Calculated properties

interfacial Mn in the Ir(111)/bcc-Ta(110) coincidence-lattice supercell, lowest-energy site, 1 solute atom per 0.77 nm², 6:5 coincidence of surface unit cells, 19.5° in-plane rotation, Ta strained by 0.8% and -1.3% by DFT (r2SCAN) (remark: an idealized interface, with no sites tried inside the Ta) => distance from the Mn solute to the nearest Ir atom 2.66 angstrom, Bader partial charge of the Mn impurity atom 1.01 e, Hirshfeld magnetic moment of the Mn solute 3.50 μB, site volume of the Mn solute from Voronoi tessellation 14.2 Å³